At the DFT-LDA level, rhombohedral ScInSb2Se6 (R3m, rhombohedral) shows a formation energy per atom of -0.7 eV/atom.
At the HSE level, monoclinic ZrW2N3 (Cm, monoclinic) (remark: doubtful: it includes the strain energy of another functional's geometry) shows a formation energy per atom of -0.7 eV/atom.
At the optB88-vdW level, hexagonal HfSi2 (P6222, hexagonal) shows a formation energy per atom of -0.4 eV/atom.
According to r²SCAN, NaInGeF6 (P312) has a formation energy per atom of -2.6 eV/atom.
According to r²SCAN, tetragonal Nb3Rh2Pt (P4/mmm, tetragonal) has a formation energy per atom of -0.5 eV/atom.
According to rev-vdW-DF2, monoclinic LiZrAsO5 (C2/c, monoclinic) (remark: doubtful: it includes the strain energy of another functional's geometry) has a formation energy per atom of -2.4 eV/atom.
At the MS-PBEl level, monoclinic Ga2AlB2Sb5 (Cm, monoclinic) shows a formation energy per atom of 0.2 eV/atom.
According to DFT-LDA, orthorhombic V2PtSi2 (Immm, orthorhombic) has a formation energy per atom of -0.5 eV/atom.